Simulation summary

LiCs2SbCl6 (No. 225), (111) surface | r²SCAN+rVV10 | E_vac − E_VBM: 5.65 eV
C15 ZrMo2 (Fd-3m) | r²SCAN (remark: −3.16 eV and −2.43 eV on other faces) | DFT-r2SCAN adsorption energy of atomic oxygen: -3.38 eV
AlSc3O6 (No. 148) | G0W0@r²SCAN | calculated G₀W₀ quasiparticle band gap: 7.27 eV
Ir4Fe3 (No. 139), isolated Li impurity | r²SCAN | dilute heat of solution of Li: -0.32 eV | dissolution energy of lithium at saturation: 0.39 eV | ΔV per Li atom: -0.9 Å3
CuV2 (No. 11) | r²SCAN | net spin moment: 0.00 μB/atom
Cd2SeS (No. 156), neutral cadmium monovacancy (V_{Cd}), Cd-rich | r²SCAN+rVV10 | energy of formation: 3.82 eV
Rh17CrV36C18 (No. 187) | GGA-PBEsol | volume per atom: 11.1 Å³/atom
monoclinic WO2 (P21/c) | r²SCAN | calculated E_g: 0.00 eV
PtFe2 (No. 139) | r²SCAN | ΔE_f: -0.20 eV atom⁻¹
CeSrN2 (No. 166) | r²SCAN+rVV10 | calculated E_g: 1.40 eV
moganite-type AlPO4 (P2/c) | HSE | calculated E_g: 7.71 eV [observed: AlPO4 (phase not stated): optical gap 8.1 eV]
Al3CoHf2 (No. 194) | r²SCAN | net spin moment: 0.28 μB/atom